DFT results

Calculations on LiAg2In2 (R-3m, no. 166) with LDA (remark: doubtful: it includes the strain energy of another functional's geometry) yield an excess enthalpy over a mechanical mixture of R-3m Li3In2 and R-3m Ag3In2 of -53.33 meV per atom.